cubic Y2O3 (Ia-3), F–H complex (F_O–H_i), charge -1, spin 1/2, about C1 symmetry, nucleus: Y with 6 O at 2.25 to 2.37 Å, 3.74 Å from the atom with the most spin
functional: PBEsol on HSE06 geometries
site spin magnetisation (Voronoi-cell integration): 0.121 electrons

diamond cubic Si, C–In complex (C_Si–In_Si), charge 0, spin 1/2, about Cs symmetry, nucleus: Si with 3 Si at 2.33 to 2.35 Å and 1 In at 2.56 Å, 4.05 Å from the atom with the most spin
functional: PBEsol on HSE06 geometries
remark: the cell is far too small for this state
site spin magnetisation (Voronoi-cell integration): 0.009 electrons

diamond (C), B–Si complex (B_C–Si_C), charge 0, spin 1/2, about C3v symmetry, nucleus: C with 4 C at 1.53 to 1.54 Å, 4.8 Å from the atom with the most spin, mean of 3 alike
functional: r2SCAN on HSE06 geometries
site spin magnetisation (Voronoi-cell integration): 0.007 electrons

hafnium zirconium oxide HfZrO4 (Pc), Ga–Sc complex (Ga_Hf–Sc_Hf), polar orthorhombic phase, Hf and Zr in alternate (001) planes, charge -1, spin 1/2, about C1 symmetry, nucleus: Hf with 7 O at 2.03 to 2.26 Å, 3.75 Å from the atom with the most spin
functional: r2SCAN on HSE06 geometries
remark: this charge is never the stable one
site spin magnetisation (Voronoi-cell integration): -0.001 electrons

baddeleyite-type HfO2, Al–Y complex (Al_Hf–Y_Hf), charge -1, spin 1/2, about C1 symmetry, nucleus: Hf with 7 O at 2.03 to 2.28 Å, 3.71 Å from the atom with the most spin
functional: PBEsol on HSE06 geometries
remark: this charge is never the stable one
site spin magnetisation (Voronoi-cell integration): 0.001 electrons

rutile SnO2 (P42/mnm), S on O's site, charge +1, spin 1/2, about C2v symmetry, nucleus: Sn with 5 O at 1.91 to 2.08 Å and 1 S at 2.36 Å, 2.36 Å from the atom with the most spin
functional: r2SCAN on HSE06 geometries
remark: this charge is never the stable one
site spin magnetisation (Voronoi-cell integration): -0.006 electrons

zinc-blende InP (F-43m), O on P's site next to O on P's site, charge +1, spin 1/2, about Cs symmetry, nucleus: In with 1 O at 2.43 Å and 2 P at 2.62 Å, with the most spin
functional: r2SCAN on HSE06 geometries
remark: this charge is never the stable one
site spin magnetisation (Voronoi-cell integration): 0.333 electrons

sapphire (Al2O3), Zn–Cu complex (Zn_Al–Cu_i), charge +1, spin 1/2, about C1 symmetry, nucleus: Cu with 6 O at 1.95 to 2.09 Å, 1 Zn at 2.18 Å and 1 Al at 2.28 Å, part of the defect and with the most spin
functional: PBEsol on HSE06 geometries
site spin magnetisation (Voronoi-cell integration): 0.560 electrons